Relaxed structures from a DFT study of Ni substituting for Al at the coincidence interface of NiAl(110) with N-terminated wurtzite AlN(000-1)

They can include metastable forms and reference structures, such as a clean host or a free molecule. Learned potentials proposed many of the starting structures, and made any amorphous part.

A periodic cell (Al97N44Ni55), relaxed in r2SCAN with the first 38 atoms held:
196
Lattice="0 8.0993 0 -11.4542 0 0 0.2327 -0.3445 24.4566" pbc="T T T"
N -10.831 3.317 20.547
N -6.683 7.758 20.545
N -9.78 0.406 20.621
N -1.451 1.138 20.65
N -4.585 1.871 20.622
N -7.696 2.583 20.568
N -2.509 4.079 20.589
N -5.62 4.825 20.615
N -8.712 5.543 20.612
N -0.382 6.274 20.596
N -3.549 7.023 20.559
Al -2.155 5.847 21.09
Al -3.206 0.655 21.216
Al -6.334 1.389 21.159
Al -9.443 2.183 21.192
Al -1.115 2.923 21.241
Al -10.458 5.036 21.162
Al -5.301 6.611 21.161
Al -0.059 -0.08 21.291
Al -4.247 3.633 21.283
Al -7.349 4.309 21.256
Al -8.4 7.311 21.261
Ni -6.362 7.704 23.45
Ni -9.267 3.592 23.529
Ni -3.523 7.71 23.565
Al -10.706 1.596 23.739
Al -7.821 1.606 23.709
Al -4.938 1.633 23.685
Al -2.098 1.623 23.724
Ni -6.432 3.643 23.675
Ni -0.684 3.629 23.657
Ni -3.584 3.658 23.727
Al -7.819 5.661 23.746
Ni -9.199 7.661 23.707
Ni -0.631 7.693 23.741
Al -10.674 5.668 23.791
Al -4.978 5.652 23.759
Al -2.094 5.662 23.805
Al -10.911 3.968 1.229
Al -8.072 3.968 1.232
Al -8.02 8.025 1.226
Al -5.204 8.038 1.187
Al -2.359 8.033 1.24
Ni -9.477 1.924 1.272
Ni -0.913 1.944 1.303
Ni -6.617 1.971 1.271
Ni -3.778 1.975 1.304
Al -5.209 3.982 1.272
Al -2.334 3.982 1.261
Ni -9.46 5.999 1.328
Ni -6.629 5.987 1.338
Ni -3.792 6.01 1.307
Ni -0.891 6.005 1.306
Al -10.91 8.022 1.271
Al -10.937 1.95 3.287
Al -8.056 1.947 3.282
Al -5.183 1.949 3.291
Al -2.339 1.95 3.308
Ni -9.498 3.974 3.267
Ni -6.62 3.977 3.317
Ni -3.756 3.975 3.326
Ni -0.913 3.969 3.287
Al -10.932 5.994 3.321
Al -8.057 5.997 3.329
Al -5.187 6.001 3.332
Al -2.335 5.999 3.322
Ni -9.491 8.02 3.287
Ni -6.605 8.025 3.251
Ni -3.766 8.026 3.274
Ni -0.923 8.023 3.29
Ni -9.529 1.942 5.264
Ni -6.591 1.945 5.261
Ni -0.931 1.945 5.326
Ni -3.743 1.954 5.33
Al -10.949 3.974 5.324
Al -8.078 3.97 5.304
Ni -9.518 6.002 5.349
Al -10.945 8.021 5.309
Al -8.049 8.012 5.277
Al -5.173 8.012 5.324
Al -5.182 3.971 5.352
Al -2.319 3.972 5.385
Ni -6.615 5.972 5.351
Ni -3.741 5.986 5.361
Ni -0.919 6.013 5.361
Al -2.346 8.02 5.365
Al -8.057 1.906 7.192
Ni -9.532 -0.094 7.263
Ni -6.604 -0.097 7.278
Al -5.205 1.947 7.33
Al -10.942 1.967 7.334
Ni -9.487 3.969 7.304
Ni -6.677 3.978 7.336
Ni -3.777 -0.083 7.446
Ni -0.859 -0.086 7.379
Al -2.342 1.922 7.422
Ni -3.774 3.962 7.426
Al -10.927 5.941 7.406
Al -8.073 6.036 7.356
Al -5.194 5.987 7.387
Al -2.319 5.982 7.426
Ni -0.894 3.945 7.458
Ni -9.4 1.87 9.123
Ni -8.059 -0.051 9.242
Ni -6.776 1.994 9.195
Al -10.705 -0.121 9.418
Al -5.403 -0.07 9.402
Al -2.229 -0.123 9.395
Ni -0.792 1.843 9.426
Ni -10.797 3.857 9.431
Al -8.237 3.921 9.407
Al -2.359 3.897 9.428
Al -5.337 3.979 9.38
Ni -9.451 5.972 9.391
Ni -6.717 5.982 9.378
Ni -3.938 1.908 9.456
Ni -0.799 5.906 9.488
Ni -3.772 5.994 9.472
Ni -3.733 -0.11 11.175
Al -10.314 2.156 11.219
Al -8.139 6.827 11.188
Ni -0.642 -0.056 11.284
Al -5.795 1.965 11.289
Ni -0.926 3.546 11.281
Ni -3.988 3.814 11.305
Ni -6.898 4.393 11.294
Al -10.727 5.347 11.291
Al -2.485 1.832 11.448
Al -2.249 5.887 11.399
Al -5.222 6.081 11.356
N -9.536 2.167 12.989
N -8.36 7.298 13.015
N -3.158 0.766 13.086
N -6.261 1.465 13.065
N -0.092 -0.037 13.182
N -1.16 2.925 13.206
N -7.358 4.372 13.19
N -10.487 5.176 13.16
N -5.273 6.576 13.195
N -4.217 3.667 13.272
N -2.156 5.882 13.278
Al -9.789 0.394 13.618
Al -7.74 2.618 13.591
Al -10.854 3.394 13.705
Al -8.713 5.556 13.715
Al -3.525 7.09 13.733
Al -6.633 7.804 13.658
Al -1.394 1.147 13.79
Al -4.545 1.921 13.772
Al -2.498 4.12 13.787
Al -5.624 4.798 13.775
Al -0.413 6.345 13.782
N -7.711 2.591 15.545
N -9.767 0.392 15.55
N -4.567 1.868 15.65
N -10.811 3.35 15.609
N -8.733 5.56 15.609
N -3.534 7.058 15.64
N -6.663 7.777 15.572
N -1.445 1.141 15.663
N -2.485 4.092 15.688
N -5.617 4.817 15.664
N -0.397 6.294 15.672
Al -0.048 -0.043 16.215
Al -3.19 0.7 16.249
Al -6.332 1.428 16.18
Al -9.436 2.142 16.168
Al -1.106 2.905 16.224
Al -4.237 3.637 16.229
Al -7.369 4.35 16.179
Al -10.469 5.105 16.214
Al -2.153 5.856 16.226
Al -5.289 6.586 16.191
Al -8.402 7.318 16.181
N -0.066 -0.019 18.119
N -3.196 0.723 18.138
N -6.326 1.446 18.085
N -9.444 2.165 18.074
N -1.117 2.914 18.116
N -4.251 3.654 18.124
N -7.37 4.379 18.092
N -10.473 5.12 18.113
N -2.156 5.872 18.13
N -5.295 6.603 18.094
N -8.417 7.333 18.084
Al -9.78 0.422 18.711
Al -1.445 1.164 18.733
Al -4.586 1.903 18.708
Al -7.707 2.625 18.668
Al -10.822 3.354 18.664
Al -2.503 4.099 18.69
Al -5.628 4.84 18.697
Al -8.726 5.575 18.698
Al -0.394 6.317 18.687
Al -3.549 7.058 18.668
Al -6.676 7.787 18.655

A periodic cell (Al97N44Ni55), relaxed in r2SCAN with the first 38 atoms held:
196
Lattice="0 8.0993 0 -11.4542 0 0 0.2327 -0.3445 24.4566" pbc="T T T"
N -10.831 3.317 20.547
N -6.683 7.758 20.545
N -9.78 0.406 20.621
N -1.451 1.138 20.65
N -4.585 1.871 20.622
N -7.696 2.583 20.568
N -2.509 4.079 20.589
N -5.62 4.825 20.615
N -8.712 5.543 20.612
N -0.382 6.274 20.596
N -3.549 7.023 20.559
Al -2.155 5.847 21.09
Al -3.206 0.655 21.216
Al -6.334 1.389 21.159
Al -9.443 2.183 21.192
Al -1.115 2.923 21.241
Al -10.458 5.036 21.162
Al -5.301 6.611 21.161
Al -0.059 -0.08 21.291
Al -4.247 3.633 21.283
Al -7.349 4.309 21.256
Al -8.4 7.311 21.261
Ni -6.362 7.704 23.45
Ni -9.267 3.592 23.529
Ni -3.523 7.71 23.565
Al -10.706 1.596 23.739
Al -7.821 1.606 23.709
Al -4.938 1.633 23.685
Al -2.098 1.623 23.724
Ni -6.432 3.643 23.675
Ni -0.684 3.629 23.657
Ni -3.584 3.658 23.727
Al -7.819 5.661 23.746
Ni -9.199 7.661 23.707
Ni -0.631 7.693 23.741
Al -10.674 5.668 23.791
Al -4.978 5.652 23.759
Al -2.094 5.662 23.805
Al -10.909 3.973 1.229
Al -8.069 3.973 1.231
Al -8.018 8.029 1.228
Al -5.203 8.042 1.187
Al -2.356 8.037 1.24
Ni -9.473 1.929 1.275
Ni -0.913 1.949 1.302
Ni -6.615 1.977 1.271
Ni -3.776 1.979 1.3
Al -5.206 3.986 1.27
Al -2.333 3.987 1.26
Ni -9.457 6.006 1.332
Ni -6.627 5.991 1.338
Ni -3.79 6.015 1.307
Ni -0.89 6.009 1.309
Al -10.906 8.026 1.274
Al -10.933 1.957 3.284
Al -8.046 1.954 3.284
Al -5.177 1.955 3.291
Al -2.343 1.958 3.309
Ni -9.49 3.979 3.259
Ni -6.612 3.983 3.316
Ni -3.756 3.984 3.32
Ni -0.913 3.976 3.283
Al -10.93 6.002 3.32
Al -8.049 6.005 3.336
Al -5.181 6.009 3.332
Al -2.335 6.007 3.329
Ni -9.482 8.03 3.302
Ni -6.602 8.031 3.252
Ni -3.762 8.033 3.271
Ni -0.921 8.032 3.293
Al -10.934 -0.068 5.315
Al -5.165 -0.073 5.322
Ni -9.515 1.944 5.255
Ni -6.574 1.954 5.263
Ni -3.751 1.968 5.343
Ni -0.931 1.953 5.312
Al -10.943 3.983 5.314
Al -8.066 3.984 5.298
Ni -9.523 6.013 5.345
Al -8.034 8.021 5.295
Al -2.354 -0.068 5.364
Al -5.179 3.98 5.357
Al -2.317 3.986 5.379
Ni -6.588 5.981 5.357
Ni -3.748 5.994 5.378
Ni -0.913 6.024 5.368
Al -8.033 1.961 7.184
Ni -9.493 -0.075 7.314
Ni -6.596 -0.081 7.29
Ni -0.869 -0.061 7.349
Al -10.947 1.981 7.308
Ni -9.489 3.964 7.283
Ni -6.649 4.015 7.347
Al -8.077 6.014 7.32
Al -5.201 1.937 7.382
Al -2.334 1.957 7.406
Ni -3.786 3.992 7.412
Ni -0.884 3.975 7.443
Al -10.908 5.961 7.42
Al -2.31 6.005 7.42
Al -5.187 6.05 7.442
Ni -3.772 -0.056 7.455
Ni -9.415 1.928 9.098
Ni -6.757 2.117 9.218
Al -7.946 0.065 9.271
Al -2.227 -0.071 9.379
Al -10.814 -0.047 9.383
Ni -3.85 1.941 9.441
Ni -0.803 1.917 9.416
Ni -10.779 3.931 9.41
Al -2.364 3.948 9.415
Al -8.248 4.005 9.416
Al -5.296 4.031 9.396
Ni -6.754 6.03 9.359
Ni -9.437 6.135 9.422
Ni -5.351 -0.05 9.471
Ni -0.81 5.946 9.486
Ni -3.719 6.047 9.472
Ni -3.646 -0.011 11.202
Al -5.716 1.613 11.215
Al -10.31 2.194 11.198
Ni -0.895 3.641 11.246
Ni -0.671 -0.051 11.291
Ni -3.972 3.858 11.305
Ni -6.829 4.403 11.289
Al -10.731 5.418 11.292
Al -5.231 6.26 11.298
Al -8.093 6.489 11.314
Al -2.248 5.921 11.409
Al -2.414 1.92 11.498
N -6.269 1.435 13.039
N -9.541 2.158 12.973
N -8.36 7.251 13.038
N -3.161 0.766 13.108
N -0.095 -0.045 13.186
N -1.187 2.905 13.161
N -7.367 4.374 13.175
N -10.499 5.17 13.169
N -5.278 6.583 13.187
N -4.226 3.663 13.255
N -2.166 5.882 13.289
Al -9.788 0.376 13.601
Al -7.734 2.606 13.558
Al -10.872 3.38 13.686
Al -5.622 4.808 13.747
Al -3.538 7.092 13.736
Al -6.643 7.787 13.672
Al -1.399 1.129 13.798
Al -4.564 1.921 13.758
Al -2.513 4.118 13.781
Al -8.734 5.527 13.77
Al -0.422 6.341 13.793
N -9.769 0.384 15.542
N -7.713 2.586 15.525
N -4.577 1.866 15.64
N -10.824 3.341 15.593
N -5.621 4.814 15.648
N -8.741 5.545 15.639
N -3.541 7.053 15.644
N -6.67 7.769 15.582
N -1.45 1.137 15.666
N -2.488 4.085 15.681
N -0.402 6.289 15.679
Al -0.049 -0.047 16.216
Al -3.2 0.697 16.245
Al -6.337 1.423 16.177
Al -9.439 2.137 16.154
Al -1.113 2.899 16.226
Al -4.244 3.634 16.221
Al -7.364 4.337 16.182
Al -10.482 5.092 16.221
Al -2.16 5.851 16.225
Al -5.294 6.578 16.192
Al -8.408 7.313 16.188
N -0.068 -0.021 18.119
N -3.201 0.722 18.136
N -6.33 1.444 18.082
N -9.447 2.163 18.065
N -1.12 2.911 18.115
N -4.254 3.651 18.119
N -7.369 4.372 18.092
N -10.478 5.114 18.116
N -2.16 5.868 18.129
N -5.299 6.598 18.095
N -8.421 7.33 18.088
Al -9.782 0.421 18.712
Al -1.448 1.161 18.732
Al -4.589 1.902 18.707
Al -7.709 2.621 18.668
Al -10.825 3.349 18.665
Al -2.507 4.096 18.69
Al -5.629 4.837 18.699
Al -8.728 5.57 18.697
Al -0.397 6.314 18.688
Al -3.553 7.055 18.667
Al -6.679 7.784 18.655

A periodic cell (Al97N44Ni55), relaxed in r2SCAN with the first 38 atoms held:
196
Lattice="0 8.0993 0 -11.4542 0 0 0.2327 -0.3445 24.4566" pbc="T T T"
N -10.831 3.317 20.547
N -6.683 7.758 20.545
N -9.78 0.406 20.621
N -1.451 1.138 20.65
N -4.585 1.871 20.622
N -7.696 2.583 20.568
N -2.509 4.079 20.589
N -5.62 4.825 20.615
N -8.712 5.543 20.612
N -0.382 6.274 20.596
N -3.549 7.023 20.559
Al -2.155 5.847 21.09
Al -3.206 0.655 21.216
Al -6.334 1.389 21.159
Al -9.443 2.183 21.192
Al -1.115 2.923 21.241
Al -10.458 5.036 21.162
Al -5.301 6.611 21.161
Al -0.059 -0.08 21.291
Al -4.247 3.633 21.283
Al -7.349 4.309 21.256
Al -8.4 7.311 21.261
Ni -6.362 7.704 23.45
Ni -9.267 3.592 23.529
Ni -3.523 7.71 23.565
Al -10.706 1.596 23.739
Al -7.821 1.606 23.709
Al -4.938 1.633 23.685
Al -2.098 1.623 23.724
Ni -6.432 3.643 23.675
Ni -0.684 3.629 23.657
Ni -3.584 3.658 23.727
Al -7.819 5.661 23.746
Ni -9.199 7.661 23.707
Ni -0.631 7.693 23.741
Al -10.674 5.668 23.791
Al -4.978 5.652 23.759
Al -2.094 5.662 23.805
Al -10.911 3.97 1.23
Al -8.072 3.971 1.23
Al -8.018 8.026 1.228
Al -5.207 8.039 1.185
Al -2.36 8.033 1.236
Ni -9.473 1.927 1.272
Ni -0.914 1.945 1.299
Ni -6.617 1.976 1.268
Ni -3.779 1.977 1.296
Al -5.208 3.984 1.27
Al -2.333 3.984 1.259
Ni -9.457 6.001 1.331
Ni -6.629 5.989 1.34
Ni -3.793 6.012 1.307
Ni -0.892 6.005 1.308
Al -10.905 8.022 1.27
Al -10.935 1.948 3.279
Al -8.05 1.943 3.281
Al -5.182 1.947 3.287
Al -2.344 1.948 3.3
Ni -9.492 3.97 3.266
Ni -6.619 3.975 3.308
Ni -3.756 3.975 3.321
Ni -0.916 3.967 3.289
Al -10.93 5.991 3.319
Al -8.052 5.996 3.337
Al -5.185 5.998 3.335
Al -2.339 5.997 3.326
Ni -9.484 8.02 3.295
Ni -6.604 8.02 3.26
Ni -3.77 8.025 3.26
Ni -0.921 8.021 3.278
Ni -9.525 1.927 5.252
Ni -6.582 1.93 5.259
Ni -3.746 1.946 5.327
Ni -0.933 1.939 5.302
Al -10.949 3.968 5.319
Al -8.074 3.968 5.294
Al -5.181 3.962 5.349
Al -10.946 8.016 5.302
Al -8.039 8.002 5.295
Al -5.169 8.007 5.322
Al -2.349 8.013 5.335
Al -2.322 3.969 5.388
Ni -9.526 5.998 5.351
Ni -6.592 5.967 5.365
Ni -3.751 5.975 5.381
Ni -0.915 6.005 5.362
Al -8.048 1.928 7.178
Ni -9.527 -0.095 7.289
Ni -0.893 -0.075 7.34
Al -10.96 1.967 7.303
Ni -9.495 3.952 7.291
Ni -6.696 3.974 7.31
Al -8.073 6.007 7.335
Ni -6.573 7.995 7.32
Ni -3.76 -0.084 7.401
Al -2.341 1.941 7.407
Al -5.188 1.986 7.35
Ni -3.765 3.965 7.422
Al -10.919 5.942 7.42
Al -2.312 5.987 7.423
Ni -0.891 3.958 7.459
Al -5.195 5.942 7.454
Ni -9.43 1.929 9.092
Ni -6.735 2.06 9.189
Al -8.043 0.051 9.251
Ni -5.33 4.053 9.338
Al -10.835 -0.062 9.366
Al -2.238 -0.076 9.382
Al -5.259 -0.027 9.39
Ni -0.817 1.904 9.415
Ni -10.778 3.915 9.419
Al -2.397 3.942 9.427
Al -8.191 3.993 9.388
Ni -9.443 6.105 9.426
Ni -6.72 6.111 9.415
Ni -3.901 1.965 9.464
Ni -0.807 5.936 9.497
Ni -3.729 6.045 9.485
Ni -3.667 -0.071 11.21
Al -10.315 2.193 11.202
Ni -0.667 -0.032 11.292
Al -5.758 2.031 11.275
Ni -0.911 3.618 11.253
Ni -4.044 3.839 11.298
Ni -6.807 4.357 11.271
Al -10.726 5.386 11.298
Al -5.188 6.094 11.338
Al -8.086 6.491 11.318
Al -2.237 5.909 11.413
Al -2.459 1.908 11.487
N -6.262 1.468 13.046
N -9.539 2.164 12.976
N -8.354 7.259 13.035
N -3.158 0.771 13.097
N -0.092 -0.041 13.183
N -1.177 2.915 13.175
N -7.368 4.388 13.167
N -10.492 5.174 13.175
N -5.267 6.582 13.187
N -4.216 3.666 13.271
N -2.157 5.882 13.291
Al -9.783 0.382 13.601
Al -7.74 2.621 13.57
Al -6.631 7.805 13.648
Al -10.866 3.386 13.694
Al -3.527 7.092 13.738
Al -1.394 1.139 13.793
Al -4.553 1.92 13.772
Al -2.502 4.121 13.786
Al -5.623 4.807 13.763
Al -8.73 5.539 13.773
Al -0.415 6.345 13.794
N -9.764 0.389 15.542
N -7.711 2.596 15.531
N -4.57 1.869 15.649
N -10.818 3.346 15.6
N -8.736 5.551 15.641
N -3.536 7.058 15.644
N -6.663 7.778 15.568
N -1.446 1.14 15.663
N -2.484 4.09 15.686
N -5.619 4.818 15.656
N -0.397 6.294 15.68
Al -0.045 -0.042 16.216
Al -3.192 0.7 16.249
Al -6.334 1.428 16.176
Al -9.437 2.141 16.159
Al -1.109 2.903 16.227
Al -4.238 3.638 16.227
Al -7.363 4.343 16.191
Al -10.477 5.098 16.224
Al -2.155 5.855 16.228
Al -5.291 6.587 16.19
Al -8.401 7.32 16.184
N -0.066 -0.018 18.119
N -3.197 0.724 18.138
N -6.328 1.446 18.081
N -9.444 2.165 18.068
N -1.118 2.913 18.116
N -4.252 3.654 18.122
N -7.368 4.376 18.097
N -10.476 5.117 18.117
N -2.158 5.871 18.131
N -5.297 6.602 18.093
N -8.417 7.334 18.085
Al -9.78 0.423 18.712
Al -1.446 1.163 18.734
Al -4.587 1.904 18.707
Al -7.707 2.623 18.67
Al -10.823 3.351 18.666
Al -2.504 4.098 18.691
Al -5.627 4.84 18.7
Al -8.726 5.574 18.698
Al -0.395 6.317 18.689
Al -3.551 7.058 18.668
Al -6.676 7.787 18.656

A periodic cell (Al97N44Ni55), relaxed in r2SCAN with the first 38 atoms held:
196
Lattice="0 8.0993 0 -11.4542 0 0 0.2327 -0.3445 24.4566" pbc="T T T"
N -10.831 3.317 20.547
N -6.683 7.758 20.545
N -9.78 0.406 20.621
N -1.451 1.138 20.65
N -4.585 1.871 20.622
N -7.696 2.583 20.568
N -2.509 4.079 20.589
N -5.62 4.825 20.615
N -8.712 5.543 20.612
N -0.382 6.274 20.596
N -3.549 7.023 20.559
Al -2.155 5.847 21.09
Al -3.206 0.655 21.216
Al -6.334 1.389 21.159
Al -9.443 2.183 21.192
Al -1.115 2.923 21.241
Al -10.458 5.036 21.162
Al -5.301 6.611 21.161
Al -0.059 -0.08 21.291
Al -4.247 3.633 21.283
Al -7.349 4.309 21.256
Al -8.4 7.311 21.261
Ni -6.362 7.704 23.45
Ni -9.267 3.592 23.529
Ni -3.523 7.71 23.565
Al -10.706 1.596 23.739
Al -7.821 1.606 23.709
Al -4.938 1.633 23.685
Al -2.098 1.623 23.724
Ni -6.432 3.643 23.675
Ni -0.684 3.629 23.657
Ni -3.584 3.658 23.727
Al -7.819 5.661 23.746
Ni -9.199 7.661 23.707
Ni -0.631 7.693 23.741
Al -10.674 5.668 23.791
Al -4.978 5.652 23.759
Al -2.094 5.662 23.805
Al -10.914 3.973 1.228
Al -8.072 3.973 1.23
Al -8.019 8.029 1.227
Al -5.208 8.041 1.183
Al -2.36 8.036 1.234
Ni -9.477 1.929 1.272
Ni -0.915 1.947 1.296
Ni -6.616 1.977 1.273
Ni -3.779 1.977 1.298
Al -5.207 3.986 1.271
Al -2.335 3.986 1.261
Ni -9.459 6.005 1.331
Ni -6.628 5.991 1.341
Ni -3.793 6.014 1.305
Ni -0.892 6.008 1.305
Al -10.906 8.025 1.268
Al -10.943 1.957 3.282
Al -8.054 1.954 3.275
Al -5.178 1.957 3.292
Al -2.343 1.957 3.305
Ni -9.5 3.977 3.258
Ni -6.618 3.984 3.314
Ni -3.755 3.983 3.328
Ni -0.917 3.976 3.287
Al -10.937 6 3.32
Al -8.058 6.004 3.331
Al -5.182 6.006 3.335
Al -2.336 6.005 3.326
Ni -9.489 8.029 3.293
Ni -6.602 8.032 3.258
Ni -3.772 8.032 3.254
Ni -0.925 8.029 3.271
Ni -9.521 1.946 5.247
Ni -6.592 1.955 5.249
Al -10.942 -0.068 5.29
Al -5.174 -0.076 5.323
Al -2.351 -0.067 5.33
Ni -3.743 1.969 5.343
Ni -0.944 1.959 5.324
Al -10.952 3.982 5.314
Al -8.078 3.98 5.296
Ni -9.53 6.009 5.348
Ni -6.609 5.976 5.342
Al -8.046 8.018 5.288
Al -5.18 3.981 5.355
Al -2.323 3.985 5.387
Ni -3.735 5.996 5.38
Ni -0.923 6.017 5.383
Al -8.052 1.949 7.185
Ni -9.517 -0.084 7.291
Ni -6.62 -0.098 7.314
Ni -0.851 -0.061 7.284
Al -10.957 1.987 7.296
Al -5.213 1.967 7.327
Ni -9.499 3.965 7.293
Ni -6.676 3.998 7.343
Al -8.083 6.008 7.329
Ni -3.781 -0.065 7.392
Ni -3.754 3.987 7.43
Ni -0.917 3.973 7.439
Al -10.92 5.947 7.417
Al -5.196 6.002 7.383
Al -2.339 1.898 7.471
Al -2.306 6.058 7.484
Ni -9.454 1.92 9.098
Ni -6.762 2.057 9.218
Al -10.906 -0.081 9.339
Ni -2.196 -0.085 9.333
Al -8.068 0.046 9.262
Al -5.268 -0.049 9.358
Ni -3.93 1.943 9.435
Ni -0.773 1.914 9.413
Ni -10.809 3.914 9.423
Al -2.354 3.93 9.44
Al -8.257 3.983 9.412
Al -5.312 4.026 9.376
Ni -9.456 6.106 9.43
Ni -6.729 6.076 9.389
Ni -0.79 5.915 9.511
Ni -3.773 6.017 9.468
Ni -3.688 -0.111 11.139
Al -10.321 2.185 11.217
Ni -0.692 -0.045 11.288
Al -5.743 1.915 11.289
Ni -0.931 3.568 11.298
Ni -3.988 3.809 11.312
Ni -6.836 4.35 11.28
Al -10.727 5.356 11.307
Al -8.09 6.487 11.319
Al -2.444 1.791 11.365
Al -2.24 5.961 11.386
Al -5.206 6.126 11.364
N -9.532 2.158 12.983
N -8.352 7.253 13.039
N -3.164 0.759 13.084
N -6.257 1.452 13.064
N -0.091 -0.041 13.166
N -1.151 2.93 13.211
N -7.365 4.375 13.185
N -10.487 5.173 13.179
N -5.275 6.566 13.211
N -4.223 3.664 13.269
N -2.16 5.884 13.271
Al -9.784 0.376 13.603
Al -7.734 2.609 13.58
Al -10.853 3.386 13.712
Al -3.529 7.092 13.733
Al -6.632 7.793 13.665
Al -1.402 1.148 13.772
Al -4.538 1.914 13.77
Al -2.499 4.12 13.775
Al -5.625 4.795 13.779
Al -8.726 5.534 13.777
Al -0.419 6.345 13.787
N -9.766 0.385 15.543
N -7.709 2.588 15.539
N -4.566 1.866 15.65
N -10.809 3.345 15.614
N -8.735 5.549 15.646
N -3.535 7.054 15.643
N -6.664 7.773 15.579
N -1.445 1.137 15.653
N -2.486 4.091 15.682
N -5.619 4.811 15.668
N -0.398 6.292 15.675
Al -0.049 -0.043 16.212
Al -3.189 0.696 16.245
Al -6.329 1.424 16.179
Al -9.434 2.136 16.165
Al -1.109 2.9 16.217
Al -4.235 3.634 16.228
Al -7.364 4.339 16.195
Al -10.477 5.099 16.226
Al -2.156 5.852 16.225
Al -5.289 6.582 16.192
Al -8.402 7.317 16.189
N -0.066 -0.02 18.117
N -3.195 0.721 18.137
N -6.325 1.445 18.084
N -9.443 2.162 18.073
N -1.118 2.911 18.112
N -4.25 3.652 18.124
N -7.368 4.374 18.1
N -10.476 5.118 18.12
N -2.157 5.87 18.13
N -5.295 6.6 18.096
N -8.417 7.332 18.089
Al -9.781 0.42 18.712
Al -1.445 1.163 18.731
Al -4.585 1.901 18.706
Al -7.706 2.621 18.67
Al -10.823 3.35 18.663
Al -2.502 4.096 18.689
Al -5.626 4.838 18.699
Al -8.726 5.573 18.699
Al -0.396 6.317 18.688
Al -3.55 7.056 18.667
Al -6.675 7.786 18.655
